{"compound": "monoclinic Al2 Ca1 Ge2", "space_group": "C2/m", "method": "r2SCAN+SOC", "electronic density of states near the Fermi level (within about 0.4 eV) [states/eV per atom]": 0.080}
{"compound": "monoclinic As3 Cu1 Pb2", "space_group": "Cc", "method": "HISS", "atomic volume [Å3/atom]": 26.8}